{"compound": "near-interface Ge dangling bond backed by three Ge, SiO2 on Ge(001)", "system": "1.1 Å into the Ge from interface 2, total charge 0, reaction: Ge• + H2O → Ge-OH + H", "method": "LC-ωPBE", "remark": "one path at one site in one model; the released atom ends up bonded, not free; a higher saddle may be missing; not checked against measurements", "forward barrier [eV]": 1.74, "reverse barrier [eV]": 0.76}
{"compound": "perovskite CaTiO3 with 2 Gd for Ca and 1 Ca vacancy in 8 formula units", "system": "lowest arrangement found, stress-free, space group Pm, pseudocubic axes a ≤ b ≤ c", "method": "DFT-LDA", "remark": "not checked against measurements; the perovskite cell's tilts and polarity may come from its cation order; includes local shifts around the defects", "mean polar displacement of Ti along a [Å]": 0.000, "mean polar displacement of Ti along b [Å]": 0.026, "mean polar displacement of Ti along c [Å]": 0.074}
{"compound": "indium gallium oxide (amorphous, 1 In per 1 Ga)", "system": "O atom (of a hydroxyl; neighbours Ga at 1.98 Å (which has 5 O), In at 2.03 Å (4 O); H at 0.990 Å; 0.99 Å from the defect) at interstitial H (charge +1; as a hydroxyl; nearest metals In at 2.4 Å, Ga at 2.4 Å, Ga at 2.5 Å, In at 2.6 Å and In at 3.8 Å)", "method": "HSE06 ΔSCF on r²SCAN geometries", "remark": "a learned potential made the glass; without the cell's charged background, about 0.2 eV higher per unit of positive charge", "core-level O 1s binding-energy shift (relative to its element's mean in the defect-free film) [eV]": 1.63}
{"compound": "bare Ag(111)", "system": "Cl atom (bonded to 3 Ag of the surface) of the adsorbed product of the step TiCl4 → TiCl3* + Cl*, coverage 0.87 per nm²", "method": "PBEsol ΔSCF on r²SCAN+rVV10 geometries", "remark": "its lab check passed, but had no case like this; the product may have lower forms", "core-level Cl 2p3/2 binding energy (from the Fermi level, calibrated to one measured line) [eV]": 197.69}
{"compound": "V_O with 2 added H near the a-Hf0.5Zr0.5O2/a-SiO2 interface", "system": "1.2 Å deep in a-Hf0.5Zr0.5O2, measured from interface 1", "method": "HISS", "remark": "one site in one model; not checked against measurements", "binding energy (positive if bound) relative to 2 free H atoms (Fermi level at the CBM of amorphous Hf0.5Zr0.5O2) [eV]": 1.79}
{"compound": "bixbyite yttrium sesquioxide", "system": "vacant O site paired with Y-site Al, ground-state configuration in each charge state", "method": "DD-r²SCAN", "remark": "not checked against measurements", "lowest principal value of the elastic dipole (positive if it expands the crystal) (charge +2, Fermi level at the valence band top) [eV]": -18.9, "middle principal value of the elastic dipole (positive if it expands the crystal) (charge +2, Fermi level at the valence band top) [eV]": -8.9, "highest principal value of the elastic dipole (positive if it expands the crystal) (charge +2, Fermi level at the valence band top) [eV]": -8.4}
{"compound": "the reaction Pt(CH3)2(CO)2(g) + HCOOH(g) → Pt(s) + CO2(g) + 2 CO(g) + 2 CH4(g)", "method": "optB88-vdW//rev-vdW-DF2", "remark": "this method missed its lab check, putting depositions too far uphill", "electronic reaction energy [eV]": -0.84, "reaction free energy with each gas at 1 bar (200 °C) [eV]": -2.70, "reaction free energy with each gas at 1 bar (300 °C) [eV]": -3.05, "reaction free energy with each gas at 1 bar (400 °C) [eV]": -3.39}
{"compound": "beta-trisilicon tetranitride", "space_group": "P63/m, #176", "system": "Si-site C paired with Si-site C, μ_tot(q = -1) = 1 μB, μ_tot(q = -2) = 0 μB, q = -2 in a metastable atomic configuration", "method": "hybrid DFT (HSE06)", "remark": "one charge is never the lowest (negative U); such energies were too low in their lab check", "vertical emission energy if radiative (electron capture at charge -1) [eV]": 0.47, "vertical photoionization energy (electron release from charge -2) [eV]": 2.28, "vertical emission energy if radiative (hole capture at charge -2) [eV]": 3.48, "vertical photoionization energy (hole release from charge -1) [eV]": 5.29}
{"compound": "gas-phase reaction Nb(CF3)Cl4 → NbCl4 + CF3", "method": "a collision-limit estimate on r²SCAN-D4//PBE0-D3(BJ)", "remark": "not checked against measurements", "log10 of an upper bound on the high-pressure rate constant in s⁻¹ (200 °C)": 3.4}
{"compound": "dissociation of RhCl(CO)* into RhCl* and CO* on the Rh(211) surface precovered with CO at 5.6 nm⁻²", "system": "lateral cell area: 1.07 nm²", "method": "harmonic transition-state theory on RPBE//rev-vdW-DF2", "remark": "an adsorbed state may be short-lived; the saddle has no imaginary mode on a rigid slab; the saddle is mainly another motion than the bond's breaking", "log10 of the forward rate constant in s⁻¹ (200 °C)": 10.1, "log10 of the forward rate constant in s⁻¹ (300 °C)": 10.5, "log10 of the forward rate constant in s⁻¹ (400 °C)": 10.7}
{"compound": "W", "space_group": "Im-3m", "system": "solute Si on the (110) surface, unreconstructed, with the step along [1-11], on the vicinal (5 4 -1) surface with terraces 11.6 Å wide, one Si per 8.2 Å of step, with Si in place of a step-edge W atom", "method": "DFT (PBEsol)", "height above the unrelaxed step edge [Å]": -0.17, "offset from the unrelaxed step edge towards the lower terrace [Å]": -0.10, "shortest Si-W distance [Å]": 2.59}
{"compound": "W substituting for Al at the Σ5 (210)[001] symmetric tilt grain boundary in CsCl-type RuAl", "system": "one solute atom per 1.19 nm²", "method": "RPBE", "remark": "not checked against measurements", "segregation energy from a substitutional site in bulk RuAl (negative if bound) (most stable site) [eV]": 0.12}
{"compound": "CH2OH(ads) on Mo(321) with an initial acetylacetonate coverage of 1.8 per nm²", "system": "1.67 nm² cell, acac: acetylacetonate", "method": "RPBE//rev-vdW-DF2", "remark": "the same calculation in rev-vdW-DF2 missed its lab check on clean surfaces; the layer has a lower arrangement that the search missed; the clean surface's cell may differ in width", "change in adsorption energy from the clean surface (positive if weaker) [eV]": 0.18}
{"compound": "BN", "space_group": "F-43m", "system": "C on B's site next to C on N's site, charge +1, spin 1/2, about Cs symmetry, nucleus: N with 4 B at 1.54 to 1.59 Å, 2.59 Å from the atom with the most spin, mean of 2 alike", "method": "PBEsol on HSE06 geometries", "isotropic ¹⁴N hyperfine coupling a [MHz]": 1.98, "axial ¹⁴N hyperfine coupling b (A∥ = a + 2b) [MHz]": 2.50, "quadrupole coupling eQVzz/h of ¹⁴N [MHz]": 0.37, "net spin on the atom (in its Voronoi cell) [electrons]": 0.039}
{"compound": "Ta4N3", "space_group": "I4/mmm, #139", "system": "N-site Ge, NaCl-type lattice with ordered vacancies, most favourable of the nonequivalent sites", "method": "PBEsol on r²SCAN geometries", "remark": "not checked against measurements", "solution energy (against bulk Ge and N2) [eV]": 6.28}
{"compound": "reaction Ti(CH3)2Cp2(g) + 5 Al(CH3)3(g) + 17/2 H2(g) → Al3Ti(s) + 2 AlCp(g) + 17 CH4(g)", "method": "r²SCAN+rVV10//rev-vdW-DF2", "remark": "this method missed its lab check, putting depositions too far uphill", "electronic reaction energy [eV]": -9.91, "reaction free energy with each gas at 1 bar (200 °C) [eV]": -10.06, "reaction free energy with each gas at 1 bar (300 °C) [eV]": -10.35, "reaction free energy with each gas at 1 bar (400 °C) [eV]": -10.59}
{"compound": "zinc-blende gallium monophosphide", "system": "Ga-site Pd", "method": "DFT (r2SCAN)", "remark": "this charge state isn't settled", "distance from the Pd atom to its nearest neighbour, P (charge +1) [Å]": 2.30, "displacement of the Pd atom from the lattice site (charge +1) [Å]": 0.18, "distance from the Pd atom to its nearest neighbour, P (charge -1) [Å]": 2.33, "displacement of the Pd atom from the lattice site (charge -1) [Å]": 0.13}
{"compound": "the gas-phase protolysis BBr2Cl + HCl → BBrCl2 + HBr", "method": "transition-state theory with Eckart tunneling on r²SCAN-D4//ωB97X-D3(BJ)", "remark": "the same calculation in ωB97M-V missed its lab check on rates", "log10 of the rate constant in cm³ molecule⁻¹ s⁻¹ (100 °C, high-pressure limit)": -22.5, "log10 of the rate constant in cm³ molecule⁻¹ s⁻¹ (200 °C, high-pressure limit)": -20.5, "log10 of the rate constant in cm³ molecule⁻¹ s⁻¹ (300 °C, high-pressure limit)": -19.1, "log10 of the rate constant in cm³ molecule⁻¹ s⁻¹ (400 °C, high-pressure limit)": -18.1}
{"compound": "argutite (germanium(IV) oxide)", "system": "Ge-site Tc, charge -1, spin 1, about D2h symmetry, nucleus: O with 2 Ge at 1.83 to 1.85 Å and 1 Tc at 2.01 Å, 2.01 Å from the atom with the most spin, mean of 4 alike", "method": "hybrid DFT (HSE06)", "principal ¹⁷O hyperfine value (smallest in size) [MHz]": 3.34, "principal ¹⁷O hyperfine value (middle in size) [MHz]": 4.06, "principal ¹⁷O hyperfine value (largest in size) [MHz]": -8.53, "core-polarization part of the isotropic ¹⁷O hyperfine coupling [MHz]": 2.74}
{"compound": "Σ3 (112)[1-10] symmetric tilt CSL boundary in CsCl-type RhAl with Al substituted by Ge", "system": "solute coverage of one atom per 0.87 nm²", "method": "DFT (r2SCAN)", "remark": "not checked against measurements", "Rice-Wang change in the work of separation per solute atom (negative if embrittling) (solute at its most stable site on either fracture surface) [eV]": -1.12, "change in the work of separation per area (solute at its most stable site on either fracture surface) [J/m²]": -0.21, "free-surface segregation energy from a substitutional site in bulk RhAl (negative if bound) (solute at its most stable site on either fracture surface) [eV]": -1.66}
{"compound": "3C-SiC", "space_group": "F-43m", "system": "C on Si's site next to O on C's site, 3C polytype, charge +1, spin 1/2, about C3v symmetry, nucleus: Si with 4 C at 1.87 to 1.94 Å, 3.05 Å from the atom with the most spin, mean of 6 alike", "method": "PBEsol on HSE06 geometries", "remark": "the isotropic part lacks core polarization", "isotropic ²⁹Si hyperfine coupling a [MHz]": -8.00, "axial ²⁹Si hyperfine coupling b (A∥ = a + 2b) [MHz]": -1.63}
{"compound": "reaction Ru(cymene)(chd)* → Ru(chd)* + cymene* on Ru(10-15) precovered with 0.6 cymene per nm²", "system": "1.69 nm² cell, chd: 1,3-cyclohexadiene, cymene: p-cymene", "method": "harmonic transition-state theory on RPBE//rev-vdW-DF2", "remark": "an adsorbate's ring lies on the surface, and has nearly left its metal; it may split as it lands; the barrier may be far too high, as the path may not begin at the reactant's lowest pose; the search may have missed a lower arrangement of the layer; may be too fast, as any rise to the separated fragments isn't counted", "log10 of the forward rate constant in s⁻¹ (200 °C)": 2.8, "log10 of the forward rate constant in s⁻¹ (300 °C)": 4.6, "log10 of the forward rate constant in s⁻¹ (400 °C)": 5.8}
{"compound": "beta-gallium sesquioxide", "space_group": "C2/m, #12", "system": "vacant O site paired with Ga-site Zn, charge +1, on the O site with 3 Ga at 1.84 to 1.94 Å and the Ga site with 4 O at 1.84 to 1.87 Å, atom: Zn with 3 O at 1.84 to 1.86 Å, part of the defect", "method": "PBEsol ΔSCF on r²SCAN geometries", "remark": "such values missed their lab check, which had only other elements", "core-level Zn 2p binding-energy shift (relative to Zn on Ga's site at charge -1) [eV]": 1.66}
{"compound": "alpha-aluminum(III) oxide", "space_group": "R-3c, #167", "system": "Al-site Hf paired with Al-site Ga, charge 0, spin 1/2, about C3 symmetry, nucleus: O with 4 Al at 1.86 to 1.99 Å, 4.95 Å from the atom with the most spin, mean of 3 alike", "method": "PBEsol on HSE06 geometries", "remark": "this charge is never the stable one", "isotropic ¹⁷O hyperfine coupling a [MHz]": -5.07, "axial ¹⁷O hyperfine coupling b (A∥ = a + 2b) [MHz]": -0.79, "quadrupole coupling eQVzz/h of ¹⁷O [MHz]": 2.92, "net spin on the atom (in its Voronoi cell) [electrons]": 0.005}